Compound & Space group & Case & Method & Remark & Lattice heat conductivity [W/m·K] & Isotope-pure lattice thermal conductivity (LTC) [W/m·K] & Phonon thermal conductivity for a grain size of 100 nm [W/m·K] & Lattice component of thermal diffusivity [mm²/s] & Constant-volume heat capacity [MJ/(m³ K)] & Anharmonic phonon linewidth as a percentage of phonon frequency (weighted by heat capacity) \\
\hline
Cu2Si2As3P & C2 & at 600 K & r2SCAN & metallic, and in good metals electrons carry most of the heat; the lattice part leaves out scattering by electrons, so may be too high & 4.5 & 4.5 & 2.9 & 2.2 & 2.05 & 2.6 \\